Calculated properties

With DFT (r2SCAN), we obtain for orthorhombic Mo1 Nb2 O8 [No. 35] (ε_biax = +2% in the (001) plane) (remark: doubtful: two programs disagree under PBEsol) an energy relative to the unstrained cell of 16.02 meV/atom.
With PET-OMat-S (machine-learned potential), we obtain for tetragonal Os1 Pt3 Si4 Y2 [No. 115] (ε_biax = -1.2% in the (001) plane) an energy relative to the unstrained cell of 3.043 meV/atom and a mean in-plane stress, positive in tension of -2.469 GPa.
Calculations on trigonal Ag1 B1 Pt1 [No. 164] (uniaxial [11-20] strain of -1%) with PET-OMAD-S (machine-learned potential) yield an energy relative to the unstrained cell of -0.616 meV/atom and a uniaxial stress, positive in tension of -0.611 GPa.
Calculations on cubic Co1 Ru7 [No. 225] (ε_biax = +1.6% in the (001) plane) with PET-OMat-S (machine-learned potential) yield an energy relative to the unstrained cell of 8.619 meV/atom and a mean in-plane stress, positive in tension of 6.333 GPa.
Calculations on CoSb2-type iridium pernitride (ε_biax = -1.5% in the (100) plane) with DFT (PBEsol) (remark: doubtful: two programs disagree under PBEsol) yield an energy relative to the unstrained cell of 13.03 meV/atom.
With MACE-MPA-0 (machine-learned potential), we obtain for tetragonal Cr1 In1 Pt2 [No. 123] (ε_biax = -1.2% in the (001) plane) an energy relative to the unstrained cell of 2.451 meV/atom and a mean in-plane stress, positive in tension of -2.076 GPa.
Calculations on CaMnSb2 [P4/nmm] (+1.5% biaxial strain in the (001) plane) with SevenNet-l3i5 (machine-learned potential) yield an energy relative to the unstrained cell of 2.488 meV/atom and a mean in-plane stress, positive in tension of 1.039 GPa.
Calculations on monoclinic Al1 B1 Cu4 Ga2 S8 [No. 5] (-1.5% equibiaxial strain in (001), other strain components zero) with DFT (r2SCAN) (remark: doubtful: two programs disagree under PBEsol) yield an energy relative to the unstrained cell of 5.822 meV/atom.
With DFT (PBEsol), we obtain for RuCuAl4 [P4/mmm] (+2.25% biaxial strain in the (001) plane) (remark: doubtful) an energy relative to the unstrained cell of 8.036 meV/atom.
Calculations on orthorhombic As2 K2 Sn1 [No. 72] (uniaxial [010] strain of -1.6%) with DFT (r2SCAN) yield an energy relative to the unstrained cell of 0.784 meV/atom and a uniaxial stress, positive in tension of -0.448 GPa.
Calculations on triclinic Mo3 O16 W1 Zr2 [No. 1] (ε_biax = +1% in the (001) plane) with DFT (r2SCAN) yield an energy relative to the unstrained cell of 1.336 meV/atom and a mean in-plane stress, positive in tension of 1.912 GPa.
With PET-OMat-S+D3(BJ) (machine-learned potential), we obtain for double perovskite La2FeCoO6 [No. 148] (under uniaxial strain of -2.25% in the [0001] direction, other dimensions fixed) an energy relative to the unstrained cell of 5.393 meV/atom and a uniaxial stress, positive in tension of -6.836 GPa.
With PET-OMat-S (machine-learned potential), we obtain for Pd2CuIn [P4/mmm] (+1% biaxial strain in the (110) plane) an energy relative to the unstrained cell of 2.048 meV/atom and a mean in-plane stress, positive in tension of 2.074 GPa.
With vdW-DF3-opt1, we obtain for SrSb4O6Br2 [I4/mmm] (-1.5% biaxial strain in the (001) plane) an energy relative to the unstrained cell of 4.809 meV/atom and a mean in-plane stress, positive in tension of -2.838 GPa.
With MACE-MPA-0 (machine-learned potential), we obtain for orthorhombic Cu1 Ni1 Pd1 Sn1 [No. 47] (+1.2% shear, axes [001] and [010]) an energy relative to the unstrained cell of 0.380 meV/atom and a shear stress of 0.697 GPa.
With non-SCC DFTB (tight binding), we obtain for orthorhombic tridymite (silica) [No. 20] (uniaxial [100] strain of -1%) an energy relative to the unstrained cell of 0.193 meV/atom and a uniaxial stress, positive in tension of -0.443 GPa.